DFT results

compound	case	functional	remark	result
ZrF<sub>3</sub>-NHZr(OH)<sub>3</sub> + H<sub>2</sub>O<sub>2</sub> reaction (aq, Zr–N cleavage, O–O retained, cluster model of oxidized Zr nitride surface)	3 further explicit waters, etchant at 1 mol/L, a path on which the metal first binds the new group	LC-ωPBE-D3(BJ)/SMD//B3LYP-D4	this method missed its lab check; includes the metal's uptake of water; the metal may hold too few waters; forms with a further bridge, which can be much lower, were left out	free-energy difference at 25 °C (first intermediate, with the bond intact and a non-water entering group attached to the metal, minus separated reactants) -164.3 kJ/mol; Gibbs free energy change at 25 °C from the separated reactants to the second intermediate, with the bond intact and a new non-water ligand on the metal center -189.7 kJ/mol; Gibbs energy ΔG at 25 °C of transition state 3 (zirconium–nitrogen bond cleavage accompanied by hydrogen transfer) referenced to infinitely separated reactants -121.1 kJ/mol
NiCl<sub>2</sub>* → NiCl* + Cl* on δ-Ni<sub>2</sub>Si(100) (b < a < c), Ni-terminated, 13.4 Si nm⁻² precoverage	1.05 nm² cell	RPBE//rev-vdW-DF2	the surface itself rearranges; the saddle is mainly another motion than the bond's breaking	activation energy of the reverse reaction from the separately adsorbed products 1.02 eV